Formula	Space group	System	Theory	Remark	σ_ideal (uniaxial strain, est. at r2SCAN ε_peak) [GPa]
gallium(III) nitride	#186	wurtzite structure, in uniaxial strain normal to (0001), lateral lattice held	HSE06 on r2SCAN geometries	not checked against measurements	33.6